{"compound": "free-standing α-Al2O3(0001) thin film (corundum, R-3c, 8 cation layers)", "system": "H2O adsorbed on both surfaces at 1 per 20 Å² each, indexed to lattice parameters 4.8, 4.8 and 13.0 Å", "method": "r²SCAN+rVV10", "remark": "not checked against measurements", "energy with respect to the bulk α phase (corundum, R-3c) and gas-phase H2O at 0 K [meV per cation]": 106.1}